According to DFT-PBEsol, the Ta_Ca defect in Rh2CaSrGe2 in P4mm (1/4 substitution) has a substitutional energy of 2.0 eV. At the PET-MAD-S 1.6 (machine-learned potential) level, the Pb_Nb defect in IrNb3 in Pm-3n (1/24 substitution) shows a substitutional energy of 1.3 eV. At the DFT (r2SCAN) level, the P_N defect in TaN in I41md (1/18 substitution) shows a substitutional energy of 3.0 eV. At the BEEF-vdW level, the Ni_Co defect in CoFe2 in P-3m1 (1/9 substitution) (remark: doubtful: it includes the strain energy of another functional's geometry) shows a substitutional energy of 0.3 eV. According to DFT (r2SCAN), Ca substituting for Y in La2YAlO6 in R-3 (1 in 4) has a substitutional energy of 4.0 eV. At the SOGGA11 level, the C_N defect in Co2BaN2 in I4/mcm (1/12 substitution) shows a substitutional energy of 0.7 eV. According to vdW-DF2, the Sb_Pb defect in Pb4CaS5 in I4/m (1/12 substitution) has a substitutional energy of 1.8 eV. According to DFT (r2SCAN), the In_Ga defect in Ga2Co3La in P6/mmm (1/12 substitution) has a substitutional energy of 0.9 eV. According to DFT-PBEsol, the Ba_Cs defect in TaCs2Br2I4 in C2/m (1/8 substitution) has a substitutional energy of -0.7 eV. At the optPBE-vdW level, the S_N defect (site 1 of 2) in Ti8CN3 in P-4m2 (1/6 substitution) (remark: doubtful: it includes the strain energy of another functional's geometry) shows a substitutional energy of 2.3 eV. According to r²SCAN+rVV10, the Ag_Pt defect in Ni9Pd2Pt in P4/mmm (1/4 substitution) (remark: doubtful: it includes the strain energy of another functional's geometry) has a substitutional energy of 1.3 eV. According to DFT (r2SCAN), Ag substituting for V in A15 V3Pd in Pm-3n (1 in 24) has a substitutional energy of 1.1 eV. At the r²SCAN+SOC level, the Zn_Al defect (next to 6 Al and 8 Ni) in Al4CuNi2Pt in P4mm (1/16 substitution) shows a substitutional energy of 0.8 eV. At the BEEF-vdW level, Ge substituting for Si in CaNi3Si2 in P6/mmm (1 in 12) (remark: doubtful: it includes the strain energy of another functional's geometry) shows a substitutional energy of 0.5 eV. According to r²SCAN+rVV10, the Bi_Ca defect in PdCaF4 in I4/mcm (1/4 substitution) (remark: doubtful) has a substitutional energy of 5.9 eV. At the r²SCAN+D3(BJ)-ATM+SOC level, the As_S defect (site 6 of 6) in ReMo3S6Te2 in P1 (1/12 substitution) (remark: doubtful: it includes the strain energy of another functional's geometry) shows a substitutional energy of 0.8 eV. At the hybrid DFT (HSE06) level, the Cu_Au defect in ZnAuPd2 in P4/mmm (1/8 substitution) shows a substitutional energy of 0.0 eV. At the PET-OMat-S (machine-learned potential) level, Na substituting for K in K3B6O10Br in R3m (1 in 6) shows a substitutional energy of 0.4 eV. At the PET-MAD-S 1.6 (machine-learned potential) level, the Ga_B defect in Ni6IrCa3B2 in C2/m (1/6 substitution) shows a substitutional energy of 1.3 eV. According to OFR2, Cd substituting for Ga (site 3 of 6) in Ga6TeSe2S3 in P3m1 (1 in 18) (remark: doubtful: it includes the strain energy of another functional's geometry) has a substitutional energy of 0.8 eV. At the DFT-PBEsol level, Zr substituting for V in VCuAl in P4/nmm (1 in 8) shows a substitutional energy of 1.1 eV. According to DFT (r2SCAN), the I_Br defect (1-fold site) in Rb2TeBr6 in I4/m (1/24 substitution) has a substitutional energy of 0.4 eV. According to r²SCAN+D3(BJ), the N_C defect (site 4 of 7) in Zr3Hf4C7 in Cm (1/21 substitution) (remark: doubtful: it includes the strain energy of another functional's geometry) has a substitutional energy of -2.3 eV. At the SevenNet-l3i5 (machine-learned potential) level, the I_Te defect in Ga2S2Te in I41md (1/6 substitution) shows a substitutional energy of -0.1 eV.